Calculated properties

Within TM, a (001) slab of RbSb (No. 19) (6.4 Å slab) is found to have an E<sub>vac</sub> − E<sub>VBM</sub> of 2.26 eV.